Computed values

At the B3LYP level, Sn6Ge2TeSe7 (I4/mmm) (remark: doubtful: it includes the strain energy of another functional's geometry) shows an energy of mixing from Sn3GeTe4 and Sn3GeSe4 in the P4/mmm structure of 2.719 meV/atom.